Within r2SCAN+rVV10, Sc3SbTe3 (I4_132, no. 214) is found to have a mean Sc on-site force constant of 95 N/m, a mean Sb on-site force constant of 121 N/m and a mean Te on-site force constant of 91 N/m.
Within r2SCAN+U, Ga4V2O9 (P-3c1, no. 165) is found to have a mean Ga on-site force constant of 260 N/m, a mean V on-site force constant of 320 N/m and a mean O on-site force constant of 220 N/m.
Within r2SCAN+rVV10, BaGaAlSe4 (P4/nbm) is found to have a mean Ba on-site force constant of 61 N/m, a mean Ga on-site force constant of 159 N/m, a mean Al on-site force constant of 180 N/m and a mean Se on-site force constant of 118 N/m.
Within r2SCAN, Pd2In3 (P-3m1) is found to have a mean Pd on-site force constant of 94 N/m and a mean In on-site force constant of 101 N/m.
Within r2SCAN+U, SrFe2O4 (P2_1/m, no. 11) is found to have a mean Sr on-site force constant of 131 N/m, a mean Fe on-site force constant of 242 N/m and a mean O on-site force constant of 169 N/m.
Within r2SCAN, Tb(SeO3)Cl (Pnma, no. 62) is found to have a mean Tb on-site force constant of 217 N/m, a mean Se on-site force constant of 548 N/m, a mean Cl on-site force constant of 55 N/m and a mean O on-site force constant of 237 N/m.
half-Heusler HfCoBi was studied in r2SCAN, where its mean Hf on-site force constant equals 178 N/m, its mean Co on-site force constant equals 163 N/m and its mean Bi on-site force constant equals 194 N/m.
Within r2SCAN, Na3Sc(BO3)2 (P2_1/c, no. 14) is found to have a mean Na on-site force constant of 51 N/m, a mean Sc on-site force constant of 285 N/m, a mean B on-site force constant of 617 N/m and a mean O on-site force constant of 308 N/m.
Within r2SCAN+rVV10, ScAgPo2 (P-3m1, no. 164) is found to have a mean Sc on-site force constant of 71 N/m, a mean Ag on-site force constant of 29 N/m and a mean Po on-site force constant of 78 N/m.
Within r2SCAN, SnRuSbO6 (P42nm) is found to have a mean Sn on-site force constant of 405 N/m, a mean Ru on-site force constant of 484 N/m, a mean Sb on-site force constant of 502 N/m and a mean O on-site force constant of 241 N/m.
Within r2SCAN, Li9NS3 (Pm-3m) is found to have a mean Li on-site force constant of 60 N/m, a mean N on-site force constant of 149 N/m and a mean S on-site force constant of 94 N/m.
Within r2SCAN+rVV10, Tl(IO3)3 (R-3) is found to have a mean Tl on-site force constant of 208 N/m, a mean I on-site force constant of 574 N/m and a mean O on-site force constant of 209 N/m.
caesium chlorochromate (Pnma, no. 62) was studied in r2SCAN, where its mean Cs on-site force constant equals 27 N/m, its mean Cr on-site force constant equals 951 N/m, its mean Cl on-site force constant equals 95 N/m and its mean O on-site force constant equals 284 N/m.
Within r2SCAN+rVV10, vacancy-ordered double perovskite cesium hexabromotellurate is found to have a mean Cs on-site force constant of 20 N/m, a mean Te on-site force constant of 180 N/m and a mean Br on-site force constant of 48 N/m.
Within r2SCAN, Li2CeP2 (P-3m1) is found to have a mean Li on-site force constant of 43 N/m, a mean Ce on-site force constant of 155 N/m and a mean P on-site force constant of 100 N/m.
Within r2SCAN, tetragonal garnet calcium metagermanate is found to have a mean Ca on-site force constant of 150 N/m, a mean Ge on-site force constant of 510 N/m and a mean O on-site force constant of 239 N/m.